We ran transition-state theory on r2SCAN+rVV10 on the reaction Hf(NMe2)4 → Hf(NMe2)3* + NMe2* (Hf(NMe2)4 = tetrakis(dimethylamido)hafnium) at a full inhibitor layer of butanethiol (bound by BuSH → C4H9* + S* + ½ H2; 2.7 per nm²), less one molecule per cell, on bare tungsten(110) (1.48 nm² cell, gas at 10 Pa) (remark: not checked against measurements; the product can fall back, so it assumes a further step that takes 1 s; with estimated vibrations) and found that its log10(net TOF / s⁻¹) at 150 °C, without competing reactions is -0.8, its log10(net TOF / s⁻¹) at 250 °C, without competing reactions is -4.4 and its log10(net TOF / s⁻¹) at 350 °C, without competing reactions is -6.8.
We ran transition-state theory on optB88-vdW//r2SCAN+rVV10 on the reaction O-H* + MoO2Cl2 → O-MoO2Cl* + HCl at a full inhibitor layer of aniline (bound by aniline + OH* → C6H6N* + H2O; 4.5 per nm²), less one molecule per cell, on amorphous Al2O3 with 7.2 OH per nm² (1.11 nm² cell, gas at 10 Pa) (remark: not checked against measurements; a structure isn't fully relaxed; from a constrained structure, not a true saddle; one patch of a glass that a learned potential made; the slab has a lower form; with estimated vibrations) and found that its log10(net TOF / s⁻¹) at 250 °C, without competing reactions is -0.2, its log10(net TOF / s⁻¹) at 400 °C, without competing reactions is -0.5 and its log10(net TOF / s⁻¹) at 550 °C, without competing reactions is -0.6.
We ran transition-state theory on HSE06-D3(BJ)//r2SCAN+rVV10 on the reaction N-H* + MoO2(acac)2 → N-MoO2(acac)* + Hacac (MoO2(acac)2 = bis(acetylacetonato)dioxomolybdenum) at a full inhibitor layer of acetic acid (bound by AcOH + NH2* → C2H3O2* + NH3; 4.3 per nm²) on amorphous Si3N4 with 4.3 NH2 and 4.3 NH per nm² (1.16 nm² cell, gas at 10 Pa) (remark: not checked against measurements; an unconfirmed saddle; its edge-sharing tetrahedra may be unusually reactive; one patch of a glass that a learned potential made; the slab has a lower form; with estimated vibrations) and found that its log10(net TOF / s⁻¹) at 150 °C, without competing reactions is -17.8, its log10(net TOF / s⁻¹) at 250 °C, without competing reactions is -15.3 and its log10(net TOF / s⁻¹) at 350 °C, without competing reactions is -13.5.
When the reaction O-[C3H9Si]* + RuCp2 → O-Ru(C5H5)* + [C3H9Si]C5H5 (RuCp2 = bis(cyclopentadienyl)ruthenium) at a full inhibitor layer of (dimethylamino)trimethylsilane (bound by SiMe3(NMe2) + H* → SiC3H9* + C2H7N; 2.8 per nm²), less one molecule per cell, on a-SiO2 with an OH site density of 4.1 sites/nm² (1.45 nm² cell, gas at 10 Pa) is calculated with transition-state theory on HSE06-D3(BJ)//r2SCAN+rVV10 (remark: not checked against measurements; a higher saddle may lie on the way; an unconfirmed saddle; one patch of a glass that a learned potential made; the slab has a lower form; with estimated vibrations), the log10(net TOF / s⁻¹) at 150 °C, without competing reactions is -43.5, the log10(net TOF / s⁻¹) at 250 °C, without competing reactions is -35.3 and the log10(net TOF / s⁻¹) at 350 °C, without competing reactions is -29.8.
When the reaction RuCp2 → C10H9Ru* + H* (by C-H scission; RuCp2 = bis(cyclopentadienyl)ruthenium) at a full inhibitor layer of butanethiol (bound by BuSH → C4H9S* + ½ H2; 5.7 per nm²) on bare ruthenium(0001) (1.57 nm² cell, gas at 10 Pa) is calculated with transition-state theory on r2SCAN+rVV10 (remark: not checked against measurements; from a constrained structure, not a true saddle; the final products' energy is unknown; with estimated vibrations), the log10(net TOF / s⁻¹) at 150 °C, without competing reactions is -65.7, the log10(net TOF / s⁻¹) at 250 °C, without competing reactions is -53.2 and the log10(net TOF / s⁻¹) at 350 °C, without competing reactions is -44.7.
We ran transition-state theory on r2SCAN+rVV10 on the reaction Hf(NMe2)4 → HfC8H24N4(H)* (in which the surface's O-H bond parts, with what it took from the surface in brackets; Hf(NMe2)4 = tetrakis(dimethylamido)hafnium) at a full inhibitor layer of hexamethyldisilazane (bound by SiMe3(NHSiMe3) + H* → SiC3H9* + SiC3H11N; 2.5 per nm²), less one molecule per cell, on a-HfO2 with an OH site density of 6.7 sites/nm² (1.19 nm² cell, gas at 10 Pa) (remark: not checked against measurements; a product has no bond to the surface, and might desorb; one patch of a glass that a learned potential made; the product can fall back, so it assumes a further step that takes 1 s; with estimated vibrations) and found that its log10(net TOF / s⁻¹) at 150 °C, without competing reactions is -10.5, its log10(net TOF / s⁻¹) at 250 °C, without competing reactions is -12.5 and its log10(net TOF / s⁻¹) at 350 °C, without competing reactions is -13.8.
When the reaction Ru(tmm)(CO)3 → Ru(tmm)(CO)2* + CO* (Ru(tmm)(CO)3 = tricarbonyl(trimethylenemethane)ruthenium) at a full inhibitor layer of 1,3-dimethylimidazol-2-ylidene (bound by IMe → C5H7N2* + ½ H2; 3.4 per nm²), less one molecule per cell, on bare copper(111) (1.48 nm² cell, gas at 10 Pa) is calculated with transition-state theory on rev-vdW-DF2//r2SCAN+rVV10 (remark: not checked against measurements; the inhibitors move aside, over an unknown barrier; the product can fall back, so it assumes a further step that takes 1 s; with estimated vibrations), the log10(net TOF / s⁻¹) at 150 °C, without competing reactions is -17.0, the log10(net TOF / s⁻¹) at 250 °C, without competing reactions is -16.3 and the log10(net TOF / s⁻¹) at 350 °C, without competing reactions is -15.7.
We ran transition-state theory on optB88-vdW//r2SCAN+rVV10 on the reaction WCl5 → WCl4* + Cl* at a full inhibitor layer of acetylacetone (enol) (bound by Hacac → C5H7O2* + ½ H2; 3.4 per nm²) on bare TiN(100) surface (1.78 nm² cell, gas at 10 Pa) (remark: not checked against measurements; each molecule is taken to wait as the bound ion; the adsorbed precursor is ionized, so this holds only at about one per cell; the product can fall back, so it assumes a further step that takes 1 s; with estimated vibrations) and found that its log10(net TOF / s⁻¹) at 250 °C, without competing reactions is -10.4, its log10(net TOF / s⁻¹) at 400 °C, without competing reactions is -10.2 and its log10(net TOF / s⁻¹) at 550 °C, without competing reactions is -11.0.
We ran transition-state theory on optB88-vdW//r2SCAN+rVV10 on the reaction MoO2Cl2 → MoO2Cl* + Cl* at a full inhibitor layer of hexafluoroacetylacetone (enol) (bound by Hhfac → C5HO2F6* + ½ H2; 2.6 per nm²), less one molecule per cell, on bare Mo(110) (1.54 nm² cell, gas at 10 Pa) (remark: not checked against measurements; the product can fall back, so it assumes a further step that takes 1 s; with estimated vibrations) and found that its log10(net TOF / s⁻¹) at 250 °C, without competing reactions is 0.5, its log10(net TOF / s⁻¹) at 400 °C, without competing reactions is 0.4 and its log10(net TOF / s⁻¹) at 550 °C, without competing reactions is 0.3.
We ran transition-state theory on HSE06-D3(BJ)//r2SCAN+rVV10 on the reaction MoCl5 → MoCl4* + Cl* at a full inhibitor layer of aniline (bound by aniline + OH* → C6H6N* + H2O; 2.7 per nm²), less one molecule per cell, on amorphous MoO3 with 4.1 OH per nm² (a model of molybdenum's native oxide) (1.46 nm² cell, gas at 10 Pa) (remark: not checked against measurements; a structure isn't fully relaxed; from a constrained structure, not a true saddle; one patch of a glass that a learned potential made; the product can fall back, so it assumes a further step that takes 1 s; with estimated vibrations) and found that its log10(net TOF / s⁻¹) at 250 °C, without competing reactions is 1.6, its log10(net TOF / s⁻¹) at 400 °C, without competing reactions is 0.9 and its log10(net TOF / s⁻¹) at 550 °C, without competing reactions is -1.6.
When the reaction HfI4 → HfI3* + I* on bare platinum(111) (1.07 nm² cell, gas at 10 Pa) is calculated with transition-state theory on rev-vdW-DF2//r2SCAN+rVV10 (remark: this method missed its lab check on sticking probabilities; its electronic state is in doubt; the product can fall back, so it assumes a further step that takes 1 s), the log10(net TOF / s⁻¹) at 150 °C, without competing reactions is 2.5, the log10(net TOF / s⁻¹) at 250 °C, without competing reactions is 2.0, the log10(net TOF / s⁻¹) at 350 °C, without competing reactions is 1.6 and the log10(net TOF / s⁻¹) at 450 °C, without competing reactions is 1.3.
When the reaction O-H* + Hf(OtBu)4 → O-Hf(OtBu)3* + tBuOH (Hf(OtBu)4 = tetrakis(tert-butoxo)hafnium) on a-Ta2O5 with an OH site density of 4.7 sites/nm² (1.27 nm² cell, gas at 10 Pa) is calculated with transition-state theory on r2SCAN+rVV10 (remark: this method missed its lab check on sticking probabilities; a higher saddle may lie on the way; a lower path may exist; crowded by its periodic images; one patch of a glass that a learned potential made; the slab has a lower form), the log10(net TOF / s⁻¹) at 150 °C, without competing reactions is 4.1, the log10(net TOF / s⁻¹) at 250 °C, without competing reactions is 4.0, the log10(net TOF / s⁻¹) at 350 °C, without competing reactions is 4.0 and the log10(net TOF / s⁻¹) at 450 °C, without competing reactions is 4.0.
We ran transition-state theory on r2SCAN+rVV10 on the reaction O-H* + Ru(EtCp)2 → O-Ru(EtCp)* + EtCpH (Ru(EtCp)2 = bis(ethylcyclopentadienyl)ruthenium) at a full inhibitor layer of 3-hexyne (bound by hexyne + H* → C6H11*; 2.7 per nm²), less one molecule per cell, on a-TiO2 with an OH site density of 4.1 sites/nm² (1.46 nm² cell, gas at 10 Pa) (remark: not checked against measurements; an unconfirmed saddle; one patch of a glass that a learned potential made; the separated products may be too high; with estimated vibrations) and found that its log10(net TOF / s⁻¹) at 150 °C, without competing reactions is -15.9, its log10(net TOF / s⁻¹) at 250 °C, without competing reactions is -13.2 and its log10(net TOF / s⁻¹) at 350 °C, without competing reactions is -11.3.